{"compound": "BaSi4O9", "space_group": "P-6c2", "system": "ion: Cu, by: interstitial, directions: 1", "method": "r²SCAN (on a learned potential's structures, which DFT didn't relax again where its forces were small, with any size correction from that potential's own relaxations)", "diffusion barrier for interstitial Cu [eV]": 1.34}
{"compound": "sodalite-type Ca4Al6O12Te", "method": "r²SCAN (on a learned potential's structures, which DFT didn't relax again where its forces were small, with any size correction from that potential's own relaxations)", "diffusion barrier for interstitial Cu [eV]": 1.95}
{"compound": "Lu2Pt2O7", "space_group": "Fd-3m", "system": "ion: Cu, by: interstitial, directions: 1", "method": "r²SCAN (on a learned potential's structures, which DFT didn't relax again where its forces were small, with any size correction from that potential's own relaxations)", "diffusion barrier for interstitial Cu [eV]": 2.16}